When the gas-phase reaction TiCp(NMe2)3 + NH3 → Ti(NH2)(NMe2)3 + CpH is calculated with r2SCAN-D4//PBE0-D3(BJ) (remark: not checked against measurements), the ΔH(298 K) of reaction is 63.2 kJ mol⁻¹.

We ran LAK on r2SCAN geometries on an In atom (neighbours O at 2.04, 2.07, 2.12 and 2.17 Å; nearest metal Zn at 2.95 Å; 2.57 Å from the defect) at an O vacancy (charge +1; the missing O was bonded to 4 In; nearest metals In at 2.0 Å, In at 2.3 Å, In at 2.4 Å, In at 2.6 Å and In at 3.7 Å) in amorphous indium gallium zinc oxide with an atomic ratio of In:Ga:Zn = 5:1:3 (remark: a learned potential made the glass; it may ionize in a larger cell; this form is never the stable one in HSE06) and found that its atomic s spin population ρs in the PAW sphere is 0.001 electrons, its p-electron spin moment of the atom within its PAW sphere is 0.000 electrons and its d spin density integrated over the atom's PAW sphere is 0.001 electrons.